Crystal  Symmetry  Method  Lowest optical phonon at the zone centre (negative if imaginary) [cm⁻¹]
CaBaOSe  No. 186  SevenNet-0 (machine-learned potential)  43.06